Task: estimate the DFT (r2SCAN) result for the (110) surface of CoPt5Ni4 (P4/mmm) (7.6 Å film).
Answer: DOS near E_F (about ±0.2 eV) 1.012 states/eV per atom, spin polarization around the Fermi energy -56.10 % and largest local spin magnetic moment μ_spin 2.287 μB